anatase TiO2 with 1 Sc for Ti and 1 P for Ti in 16 formula units, lowest arrangement found, stress-free, space group P1 by r2SCAN+rVV10 (remark: not checked against measurements) -> mean titanium–ligand distance 1.937 Å, d_min of Ti bonds 1.776 Å, effective coordination number (ECoN) of Ti 5.7, max. Ti displacement from ideal site 0.17 Å, mean scandium–ligand distance 2.046 Å, d_min of Sc bonds 1.975 Å
monoclinic (P21/c) HfO2 with Ti on 12.5% of the cation sites, clamped to the polar phase's (111) plane at -2% biaxial strain, in its own lowest orientation, one quasi-random Hf28Ti4O64 cell by r2SCAN+rVV10 (remark: the monoclinic phase is strongly distorted) -> mean Ti bond length 1.972 Å
rutile TiO2 with 1 Y for Ti and 1 interstitial Li in 16 formula units, lowest arrangement found, stress-free, space group P1 by r2SCAN+rVV10 (remark: not checked against measurements; the rutile cell can't hold a distortion that may lower it) -> mean titanium–ligand distance 1.949 Å, d_min of Ti bonds 1.814 Å, effective coordination number (ECoN) of Ti 5.7, max. Ti displacement from ideal site 0.26 Å, mean yttrium–ligand distance 2.195 Å, d_min of Y bonds 2.152 Å
(Mg, Nb) co-doped BaTiO3 perovskite (1 Mg and 2 Nb on Ti sites per 8 f.u.), space group Cm, lowest-energy configuration sampled, fully relaxed at zero pressure by r2SCAN+rVV10 (remark: not checked against measurements) -> mean titanium–ligand distance 1.947 Å, d_min of Ti bonds 1.838 Å, effective coordination number (ECoN) of Ti 5.1, max. Ti displacement from ideal site 0.21 Å, max. O displacement from ideal site 0.13 Å
anatase-phase TiO2 with 1 In substituted for Ti and 1 H inserted interstitially in a cell of 16 formula units, most stable configuration found, stress-free, Pm symmetry by r2SCAN+rVV10 (remark: not checked against measurements) -> mean titanium–ligand distance 1.946 Å, d_min of Ti bonds 1.820 Å, effective coordination number (ECoN) of Ti 5.9, max. Ti displacement from ideal site 0.15 Å, mean indium–ligand distance 2.102 Å, d_min of In bonds 2.043 Å
rutile TiO2 codoped with 2 Ga_Ti and 1 Mo_Ti per 16 f.u., space group Cm, lowest-energy configuration sampled, fully relaxed at zero pressure by r2SCAN+rVV10 (remark: not checked against measurements) -> mean titanium–ligand distance 1.949 Å, d_min of Ti bonds 1.809 Å, effective coordination number (ECoN) of Ti 5.8, max. Ti displacement from ideal site 0.18 Å, mean gallium–ligand distance 1.970 Å, d_min of Ga bonds 1.943 Å